{"compound": "ordered Si₀.₅Ge₀.₅", "space_group": "P-6m2, hexagonal", "system": "biaxially strained by -0.5% in the (0001) plane", "method": "PBEsol on HSE06 bands with spin–orbit coupling", "remark": "doubtful", "directionally averaged electron mobility at 300 K [cm2/V·s]": 290.8, "electron mobility μ_n (avg. in strained plane, T = 300 K) [cm2/V·s]": 307.8, "μ_n (300 K, normal to strain plane) [cm2/V·s]": 256.8, "Tr(μ_h)/3 at T = 300 K [cm2/V·s]": 5119, "⟨μ_h⟩ in the strained plane (300 K) [cm2/V·s]": 6586}
{"compound": "MgCdSeTe", "space_group": "R3m", "system": "at 2 GPa", "method": "PBEsol on HSE06 bands with spin–orbit coupling", "remark": "doubtful", "directionally averaged electron mobility at 300 K [cm2/V·s]": 472.3, "basal-plane electron mobility at 300 K [cm2/V·s]": 462.7}
{"compound": "H1 S1 Y1", "space_group": "P-6m2, hexagonal", "system": "biaxially strained by +0.8% in the (11-20) plane", "method": "PBEsol on HSE06 bands with spin–orbit coupling", "directionally averaged electron mobility at 300 K [cm2/V·s]": 241.8, "electron mobility μ_n (avg. in strained plane, T = 300 K) [cm2/V·s]": 218.0, "μ_n (300 K, normal to strain plane) [cm2/V·s]": 289.4, "Tr(μ_h)/3 at T = 300 K [cm2/V·s]": 282.3, "⟨μ_h⟩ in the strained plane (300 K) [cm2/V·s]": 240.8, "p-type carrier mobility at 300 K, perpendicular to the plane of applied strain [cm2/V·s]": 365.4}
{"compound": "Y2CS", "space_group": "R3m", "system": "-1.5% biaxial strain in the (11-20) plane", "method": "PBEsol on HSE06 bands with spin–orbit coupling", "directionally averaged electron mobility at 300 K [cm2/V·s]": 389.1, "electron mobility μ_n (avg. in strained plane, T = 300 K) [cm2/V·s]": 358.4, "μ_n (300 K, normal to strain plane) [cm2/V·s]": 450.4}